Simulation summary

PBEsol+D3(BJ) gives α-calcium difluoride (uniaxial [001] strain of +1%) an energy relative to the unstrained cell of 0.579 meV/atom and a uniaxial stress, positive in tension of 1.475 GPa.

GGA-PBE gives trigonal HfSiC2 [P3m1, No. 156] (uniaxial [1-100] strain of +3%) an energy relative to the unstrained cell of 7.339 meV/atom and a uniaxial stress, positive in tension of 5.889 GPa.